First-principles data

Si(CH3)2(N(C(CH3)(NCH(CH3)2))(CH(CH3)2)) adsorbed on Co(0001)
functional: rev-vdW-DF2
smallest bond length between N of the adsorbate and Co of the surface: 2.03 angstrom
smallest bond length between Si of the adsorbate and Co of the surface: 2.29 angstrom
maximum C-C bond length within the adsorbate: 1.53 angstrom
longest C-N bond length in the adsorbate: 1.53 angstrom
intra-adsorbate N–Si bond length: 1.89 angstrom
longest Si-C bond length in the adsorbate: 1.91 angstrom